{"compound": "monoclinic ordered NbReS₃.₅Te₀.₅", "space_group": "No. 6", "system": "uniaxial [010] strain of +1%", "method": "HISS", "calculated band gap [eV]": 1.15}
{"compound": "monoclinic S", "space_group": "No. 15", "system": "+0.75% (100) biaxial strain", "method": "r²SCAN+D3(BJ)", "calculated band gap [eV]": 2.22, "experimental value": "unstrained S (Fddd): band gap = 2.6 eV (300 K)"}